Within DFT-r2SCAN, Cl at the Σ5 (210)/[001] symmetric tilt GB in body-centred cubic W (on the W site under the strongest compression, 1 solute/0.90 nm²) (remark: this method missed its lab check) is found to have an E_seg relative to a substitutional site in bulk W (negative if bound) of -1.47 eV.